First-principles data

Within HSE12s, Sc3Ni4P4 in C2/m is found to have an average DOS within approximately ±0.4 eV of the Fermi level of 0.228 states/eV per atom.
Within PET-OMat-S (machine-learned potential), CSSc2 in R-3m is found to have a mean atomic volume of 15.3 Å3/atom.